ωB97M-V/SMD//B3LYP-D4 with no outer waters gives [Ti(H$_2$NSO$_3$)(OH)$_3$(H$_2$O)$_2$] in water (distorted octahedral, singlet, ligand bound by 1 amide N; ligand, in any protonation state: sulfamate) a Wiberg bond order from Ti to the ligand's amide N of 0.19, a lowest Ti–hydroxide bond order (Wiberg) of 1.00, a largest Ti–hydroxide Wiberg bond order of 1.09, a minimum Ti–water Wiberg bond order of 0.28 and a largest Ti–O(water) Wiberg bond index of 0.29.